Computed values

orthorhombic SrNb8O14 (strontium niobium oxide) [Pbam], for T = 300 K / DFT-r2SCAN / 50% thermal conductivity accumulation frequency at 100 nm grain size: 90 cm^-1 / 90% thermal conductivity accumulation frequency at 100 nm grain size: 258 cm^-1
orthorhombic K2PtSe2 (potassium platinum selenide) [Immm], for T = 300 K / r2SCAN+rVV10 / ω at 50% κph accumulation: 46 cm^-1 / ω at 90% κph accumulation: 108 cm^-1
tetragonal Y2Sc2O (yttrium scandium oxide) [P4/mmm] / DFT-r2SCAN / temperature coefficient of resistivity at 300 K: 0.36 % per K / volume resistivity at 77 K: 10 μΩ-cm / electrical resistivity ρ at 300 K of a 8 nm wire oriented along the most favourable of the three axes: 57 μΩ-cm / current-weighted electron mean free path at 300 K: 2.7 nm / Drude lifetime τD at T = 300 K: 7.3 fs / electronic thermal conductivity from the Wiedemann–Franz law at 300 K: 12 W/m·K
Li3Ga(BO3)2 [P-1] / DFT-r2SCAN / conduction-band Fröhlich electron–phonon coupling constant: 2.34 / electron-polaron binding energy Eb: 191 meV / polaron mass for electrons: 1.0 mₑ / Fröhlich coupling constant α for holes: 9.08 / ⟨ħω_LO⟩: 79 meV